Simulation summary

rev-vdW-DF2 gives PH3* on the Ni-terminated δ-Ni2Si(100) surface (axes b < a < c) (remark: this method missed its lab check on binding energies) a harmonic-oscillator adsorption free energy at 10 Pa, 200 °C of -0.38 eV, a harmonic-oscillator adsorption free energy at 10 Pa, 300 °C of -0.16 eV and a harmonic-oscillator adsorption free energy at 10 Pa, 400 °C of 0.06 eV.

DD-PBE0 predicts that an O vacancy in amorphous In-Ga-Zn oxide (In:Ga:Zn = 1:1:4) (156-atom sample no. 2, Fermi level at the conduction band minimum, against ½O2) (remark: a learned potential made the glass; not checked against measurements) has a formation energy at the most stable site in charge state 0 of 2.76 eV.

r²SCAN predicts that wurtzite AlN with Ga on 8.33% of the cation sites and La on 8.33% of the cation sites (stress-free, one quasi-random Al40Ga4La4N48 cell) has an ε⊥^S (static, E ⊥ c) of 9.76 and a static dielectric constant parallel to c at constant strain, ε∥^S of 11.30.

LAK on r2SCAN geometries gives an In atom (neighbours O at 2.12, 2.12, 2.15, 2.17 and 2.24 Å; nearest metal In at 2.98 Å; 2.57 Å from the defect) at an O vacancy (charge +1; the missing O was bonded to 3 In and 1 Zn; nearest metals Zn at 2.0 Å, In at 2.1 Å, In at 2.6 Å, In at 3.1 Å and Zn at 3.6 Å) in amorphous mixed oxide of indium, gallium and zinc in the atomic proportions 4:2:3 (remark: a learned potential made the glass; it may ionize in a larger cell; this form is never the stable one in HSE06) a s-like net spin within the atom's PAW radius of 0.007 electrons, a spin-up minus spin-down p occupancy of the atom's PAW sphere of 0.001 electrons and an on-site d spin population (PAW sphere) of 0.001 electrons.

RPBE ΔSCF on r2SCAN+rVV10 geometries predicts that a C atom (bonded to O, and to Ni of the surface) of intact adsorbed CO on bare NiAl(110) (coverage 1.08 per nm²) (remark: not checked against measurements) has a chemical shift of the carbon 1s binding energy relative to carbon bonded to oxygen in CO vapour, corrected by adding the work function of the adsorbate-free surface of -5.50 eV.

GGA-PBEsol gives the band of the antisymmetric C-H stretch of CH2 bonded to C and S (mixed with the antisymmetric C-H stretch of CH3 bonded to C; one mode per cell) at the reacting site after the step OH* + EtSH → SEt* + H2O on hydroxylated monoclinic HfO2(-111) with terminal and bridging OH densities of 2.3 and 2.3 nm⁻² respectively (cell covering 1.3 square nanometres) (remark: such values missed their lab check in r2SCAN+rVV10; the product may have lower forms) a vibrational frequency in the harmonic approximation of 3033 cm-1.

DD-RSH-CAM gives arsenic replacing oxygen (AsO) in normal spinel magnesium aluminum oxide (remark: this method missed its lab check on levels) an emission linewidth at 300 K for hole capture by the -1 charge state of 0.76 eV.

PBEsol ΔSCF on HSE06 geometries gives a C atom (bonded to 1 C at 1.60 Å and 3 Si at 1.88 to 1.92 Å; 1.2 Å from the defect's centre; 1.3 Å into the 4H-SiC from the interface at the Si face (0001) of 4H-SiC) at a regular C-C bond with added H (charge -1; 0.5 Å into the 4H-SiC from the interface at the Si face (0001) of 4H-SiC) in a stack of atomistic model 4 of SiO2 on the basal planes of 4H-SiC (remark: atoms' shifts narrowly missed their lab check; one small model of the interface; the named bond stays whole, and another breaks) a C 1s core-level shift (CLS) referenced to the average binding energy inside the 4H-SiC with the defect absent of 0.08 eV, an initial-state contribution to the C 1s core-level shift relative to the mean line position inside defect-free 4H-SiC of -0.13 eV and a final-state shift ΔE_final(C 1s) vs. the mean line inside defect-free 4H-SiC of 0.21 eV.